First-principles data

Calculations on a rutile cell of 8 TiO₂ formula units with 1 Ti replaced with Be and 1 O atom removed (lowest-energy arrangement identified, zero stress, space group P1, ideal rutile cell setting with a ≤ b) with r²SCAN+rVV10 (remark: not checked against measurements; from finite fields, so perhaps 2-3% low) yield an ε∞ along a of 5.25, an ion-clamped dielectric constant along b of 5.22 and an electronic (ion-clamped) permittivity along c of 5.98.